Simulation summary

polar Pca2₁ phase of ZrO2 with 6.25 cat.% Y and 6.25 cat.% Ta, (001) film, +2% biaxial strain, Zr28Y2Ta2O64 SQS cell, single domain, axis 1 = long axis, axis 3 ∥ P (fluorite reference); r2SCAN+rVV10; clamped-ion piezoelectric stress constant e33: 0.61 C/m²; ionic contribution to the piezoelectric coefficient e33: -3.01 C/m²; clamped-ion C33: 407 GPa
yttrium-doped wurtzite Al0.67Sc0.33N (16.7% of cation sites), fully relaxed, single Al24Sc16Y8N48 SQS, single domain; r2SCAN+rVV10; clamped-ion piezoelectric stress constant e33: -0.46 C/m²; ionic contribution to the piezoelectric coefficient e33: 3.40 C/m²; clamped-ion C33: 323 GPa
polar orthorhombic (Pca21) HfO2 with Sc on 6.25% of the cation sites and compensating vacancies on 1.56% of the O sites, (111) film at -3% biaxial strain, one quasi-random Hf30Sc2O63 cell, single domain, axis 1 the long one and 3 along the polarization as counted from fluorite; r2SCAN+rVV10; clamped-ion piezoelectric stress constant e33: 0.60 C/m²; ionic contribution to the piezoelectric coefficient e33: -2.43 C/m²; clamped-ion C33: 485 GPa
wurtzite AlN with Ga on 4.17% of the cation sites and Y on 4.17% of the cation sites, stress-free, one quasi-random Al44Ga2Y2N48 cell, single domain; r2SCAN+rVV10; clamped-ion piezoelectric stress constant e33: -0.47 C/m²; ionic contribution to the piezoelectric coefficient e33: 2.02 C/m²; clamped-ion C33: 455 GPa
AlN (wurtzite), Zn content 8.33% and Zr content 8.33% of cation sites, (0001) growth plane, +1% biaxial strain, one quasi-random Al40Zn4Zr4N48 simulation cell, free of domain walls; r2SCAN+rVV10; clamped-ion piezoelectric stress constant e33: -0.48 C/m²; ionic contribution to the piezoelectric coefficient e33: 2.46 C/m²; clamped-ion C33: 421 GPa
polar orthorhombic (Pca21) ZrO2 with Sc on 6.25% of the cation sites and compensating vacancies on 1.56% of the O sites, (001) film, -3% biaxial strain, Zr30Sc2O63 SQS cell, single domain, axis 1 = long axis, axis 3 ∥ P (fluorite reference); r2SCAN+rVV10 (remark: functionals disagree widely); clamped-ion piezoelectric stress constant e33: 0.68 C/m²; ionic contribution to the piezoelectric coefficient e33: -1.04 C/m²
polar orthorhombic (Pca21) ZrO2 with Ba on 3.12% of the cation sites and compensating vacancies on 1.56% of the O sites, fully relaxed (zero stress), one Zr31BaO63 SQS realization, single ferroelectric domain, Voigt axes 1 ∥ long lattice vector and 3 ∥ P counted from fluorite; r2SCAN+rVV10; clamped-ion piezoelectric stress constant e33: 0.61 C/m²; ionic contribution to the piezoelectric coefficient e33: -2.23 C/m²; clamped-ion C33: 407 GPa
lutetium-doped wurtzite AlN (16.7% of cation sites), (0001) growth plane, -2% biaxial strain, one quasi-random Al40Lu8N48 simulation cell, free of domain walls; r2SCAN+rVV10; clamped-ion piezoelectric stress constant e33: -0.59 C/m²; ionic contribution to the piezoelectric coefficient e33: 1.95 C/m²; clamped-ion C33: 448 GPa
GaN (wurtzite), Zn content 4.17% and Nb content 2.08% of cation sites, fully relaxed, single Ga45Zn2NbN48 SQS, single domain; r2SCAN+rVV10; clamped-ion piezoelectric stress constant e33: -0.89 C/m²; ionic contribution to the piezoelectric coefficient e33: 1.72 C/m²; clamped-ion C33: 456 GPa
lutetium-doped wurtzite AlN (16.7% of cation sites), fully relaxed, single Al40Lu8N48 SQS, single domain; r2SCAN+rVV10; clamped-ion piezoelectric stress constant e33: -0.47 C/m²; ionic contribution to the piezoelectric coefficient e33: 2.32 C/m²; clamped-ion C33: 415 GPa
GaN (wurtzite), Zn content 16.7% and Sn content 16.7% of cation sites, fully relaxed, single Ga32Zn8Sn8N48 SQS, single domain; r2SCAN+rVV10; clamped-ion piezoelectric stress constant e33: -0.83 C/m²; ionic contribution to the piezoelectric coefficient e33: 1.78 C/m²; clamped-ion C33: 423 GPa
yttrium-doped wurtzite AlN (8.33% of cation sites), (0001) growth plane, -1% biaxial strain, one quasi-random Al44Y4N48 simulation cell, free of domain walls; r2SCAN+rVV10; clamped-ion piezoelectric stress constant e33: -0.52 C/m²; ionic contribution to the piezoelectric coefficient e33: 2.03 C/m²; clamped-ion C33: 454 GPa
wurtzite GaN with Y on 33.3% of the cation sites, stress-free, one quasi-random Ga32Y16N48 cell, single domain; r2SCAN+rVV10; clamped-ion piezoelectric stress constant e33: -0.80 C/m²; ionic contribution to the piezoelectric coefficient e33: 2.68 C/m²; clamped-ion C33: 335 GPa
polar orthorhombic (Pca21) ZrO2 with Zn on 9.38% of the cation sites and compensating vacancies on 4.69% of the O sites, fully relaxed (zero stress), one Zr29Zn3O61 SQS realization, single ferroelectric domain, Voigt axes 1 ∥ long lattice vector and 3 ∥ P counted from fluorite; r2SCAN+rVV10; clamped-ion piezoelectric stress constant e33: 0.44 C/m²; ionic contribution to the piezoelectric coefficient e33: -1.41 C/m²; clamped-ion C33: 399 GPa
polar orthorhombic (Pca21) HfO2 with Er on 6.25% of the cation sites and compensating vacancies on 1.56% of the O sites, (111) film, +2% biaxial strain, Hf30Er2O63 SQS cell, single domain, axis 1 = long axis, axis 3 ∥ P (fluorite reference); r2SCAN+rVV10; clamped-ion piezoelectric stress constant e33: 0.56 C/m²; ionic contribution to the piezoelectric coefficient e33: -1.90 C/m²; clamped-ion C33: 427 GPa
polar Pca2₁ phase of HfO2 with 6.25 cat.% La and 6.25 cat.% Ta, fully relaxed (zero stress), one Hf28La2Ta2O64 SQS realization, single ferroelectric domain, Voigt axes 1 ∥ long lattice vector and 3 ∥ P counted from fluorite; r2SCAN+rVV10; clamped-ion piezoelectric stress constant e33: 0.62 C/m²; ionic contribution to the piezoelectric coefficient e33: -2.21 C/m²; clamped-ion C33: 444 GPa